First-principles data

Formula; Symmetry; Case; experimental value; Method; Result
Ni2NaSbO4; P4/nmm; -; -; PBE+U; "a 7.226 angstrom; c 4.668 angstrom"
2H-silicon carbide; -; (11-20) in-plane biaxial strain of -1%; "unstrained SiC (2H wurtzite, P63mc): density 3.2 g/cm³ (single crystal, X-ray density, X-ray diffraction); unstrained SiC (2H, P63mc): a = 3.08 Å (approximate value)"; DFT-PBEsol; "a 3.061 angstrom; c 5.007 angstrom; volumetric mass density 3.256 g/cc; ⟨d_NN⟩ 1.873 angstrom; d_min(Si–first shell) 1.873 angstrom; maximum first-shell Si–neighbour separation r_max 1.885 angstrom"
ZnCd2Te3; Imm2; (010) in-plane biaxial strain of -2%; -; DFT-PBEsol; "a 4.388 angstrom; b lattice parameter 13.71 angstrom; c 6.240 angstrom; volumetric mass density 5.954 g/cc; ⟨d_NN⟩ 2.674 angstrom; d_min(Zn–first shell) 2.619 angstrom"
Al3TiO6; R3; (0001) in-plane biaxial strain of +1.5%; -; DFT-PBEsol; "a 4.961 angstrom; c 13.12 angstrom; volumetric mass density 4.005 g/cc; ⟨d_NN⟩ 1.902 angstrom; d_min(O–first shell) 1.877 angstrom; maximum first-shell O–neighbour separation r_max 2.118 angstrom"